Simulation summary

1. BaCeN2 [P63/mmc], neutral N interstitial, 32-atom cell, from the pure elements: MACE-MPA-0+D3(BJ) (machine-learned potential) E_f 0.31 eV
2. MgCu3Zn9 [P-1, No. 2], neutral Zn vacancy (14-fold site), relative to the pure elements, supercell of 26 atoms: r2SCAN+D3(BJ) E_f 0.60 eV
3. Ba2NH [R3m], neutral H vacancy, 28-atom cell, from the pure elements: mBEEF (remark: doubtful: it includes the strain energy of another functional's geometry) E_f 1.04 eV
4. SnSi2 [P2/m, No. 10], neutral H interstitial, in the silicon-rich limit, using a cell of 24 atoms: DFT-HSE06 (remark: doubtful: it includes the strain energy of another functional's geometry) E_f 1.46 eV
5. K2TlCl3 [Immm, No. 71], neutral Tl-on-K antisite defect, relative to the pure elements, supercell of 30 atoms: DFT-r2SCAN E_f 2.13 eV
6. HfZrTaS6 [P312, No. 149], neutral Hf interstitial, relative to the pure elements, supercell of 27 atoms: rVV10 E_f -1.61 eV
7. In3Ga5As8 [Pm, No. 6], neutral Ga-on-In antisite defect (site 3 of 3), relative to the pure elements, supercell of 32 atoms: DFT-r2SCAN E_f -0.09 eV
8. CdZn5SeTe5 [Cm, No. 8], neutral Te vacancy (site 2 of 5), relative to the pure elements, supercell of 36 atoms: DFT-PBEsol E_f 2.51 eV